DFT results

[r2SCAN+rVV10] SiO2(101) (α-cristobalite, 4.9 single silanols/nm²), band of the Hf-Cl stretch of Cl bonded to Hf (2 modes per cell) at the reacting site after the step O-HfCl3* + H2O2 → O-HfCl2(OOH)* + HCl (earlier: HfCl4 binds at O-H and loses Cl as HCl), A_cell = 1.6 nm² (remark: such values missed their lab check in r2SCAN+rVV10; the product may have lower forms; less sure, as it couples to atoms that were held): harmonic wavenumber (intensity-weighted mean) = 355 cm-1, harmonic wavenumber with D in place of H = 345 cm-1